First-principles data

With HSE06 on r²SCAN+rVV10 geometries, we obtain for a free-standing (110) film of 6 cation layers cut from tetragonal (P42/nmc) HfO2 (indexed on a 3.6 × 3.6 × 5.2 Å cell, with 1 HF taken up on each face per 26 Å² cell) (remark: not checked against measurements; it may have no barrier to the lower form; the bare film was held to its symmetry; sensitive to the arrangement of H; only metastable) an IP − IP_bare (each from the bulk valence band edge and averaged over both faces) of -0.08 eV.

Calculations on a Pca2_1 ZrO2 (111) slab in vacuum (5 cation layers) (polar c axis, coverage of 3 NH3 per 46 Å² on each face) with one-shot HSE06 on r²SCAN+rVV10 orbitals and geometries (remark: not checked against measurements; sensitive to the arrangement of H) yield an IP − IP_bare (each from the bulk valence band edge and averaged over both faces) of -2.82 eV.